First-principles data

## orthorhombic ordered Mg0.5Zn0.5O [Pmc21], interstitial Cu atom, an ordered alloy
DD-RSH-CAM results
remark: a lower state may be missing; this method missed its lab check
lowest thermodynamically stable charge state: 0.00 e

## ferroelectric lithium tantalate, interstitial Pt atom
DD-RSH-CAM results
remark: a lower state may be missing; a further charge may be stable; this method missed its lab check
lowest thermodynamically stable charge state: -2 e

## tetragonal hafnium orthosilicate (HfSiO4) [I41/amd], interstitial Ag atom
DD-RSH-CAM results
remark: a lower state may be missing; the carriers may be the host's own; a further charge may be stable; this method missed its lab check
lowest thermodynamically stable charge state: -1 e

## InAl3As4 [P-43m], Sn on Al's site, an ordered alloy
HSE06 hybrid DFT results
remark: a lower state may be missing; a charge may not be stable; a further charge may be stable; this method missed its lab check
lowest thermodynamically stable charge state: -1 e

## cubic ordered AlSb0.125As0.875 [F-43m], Ta-for-Al substitution, an ordered alloy, on the 16e site with 4 As neighbours at a mean 2.48 Å
DD-RSH-CAM results
lowest thermodynamically stable charge state: 0.00 e

## monoclinic Al7BN8 [Cm], Re-for-B substitution, an ordered alloy
HSE06 hybrid DFT results
lowest thermodynamically stable charge state: -2 e

## cubic ordered Ga0.75Al0.25P [P-43m], interstitial Zn atom, an ordered alloy
HSE06 hybrid DFT results
remark: a further charge may be stable; a lower state may be missing; the guest may have taken a host atom's site; this method missed its lab check
lowest thermodynamically stable charge state: 0.00 e

## cubic ordered AlSb0.75As0.25 [P-43m], Ba-for-Al substitution, an ordered alloy
DD-RSH-CAM results
remark: this method missed its lab check
lowest thermodynamically stable charge state: -1 e

## orthorhombic silicon carbodiimide nitride (Si2CN4) [Aea2], vanadium-for-Si substitution
r2SCAN with HSE06 band edges results
remark: the carriers may be the host's own; a charge may not be stable; this method missed its lab check
lowest thermodynamically stable charge state: -2 e

## α-aluminium fluoride, interstitial Au atom
r2SCAN with HSE06 band edges results
remark: a lower state may be missing; the guest may have taken a host atom's site
lowest thermodynamically stable charge state: -1 e

## rhombohedral LAO [R-3c], interstitial W atom
HSE06 hybrid DFT results
remark: a lower state may be missing; this method missed its lab check
lowest thermodynamically stable charge state: -1 e

## zinc blende gallium(III) phosphide [F-43m], Pd-for-Ga substitution
DD-RSH-CAM results
remark: a charge may not be stable
lowest thermodynamically stable charge state: -3 e